DFT results

Compound & Theory & Remark & (0/-) defect level above the top of the valence band [eV] & (0/-) defect level below the bottom of the conduction band [eV] & Vacuum-aligned ε(0/-1) [eV] \\
\hline
adatom of O on free-standing monolayer MoS2 (2H) under 2% biaxial compression & r2SCAN+rVV10+SOC & such values missed their lab check & 2.20 & -0.28 & -3.83 \\